{"compound": "KNa2BN2", "space_group": "I4/mmm", "method": "hybrid DFT (HSE06)", "calculated least direct gap [eV]": 3.49, "calculated band gap with spin-orbit coupling [eV]": 3.09}
{"compound": "Ca3P2 (calcium phosphide)", "space_group": "C2/m", "method": "hybrid DFT (HSE06)", "calculated least direct gap [eV]": 2.56, "calculated band gap with spin-orbit coupling [eV]": 2.42}